Simulation summary

Crystal & Space group & Theory & Compression modulus [GPa] \\
\hline
Ta2ReNi2 & I4/mmm, tetragonal & r²SCAN & 262 \\
YOsIrB2 & Fdd2, orthorhombic & r²SCAN & 209 \\
ZrAl4C4 & R-3m, rhombohedral & r²SCAN & 185 \\
ScVF6 & R-3, rhombohedral & r²SCAN+U & 16 \\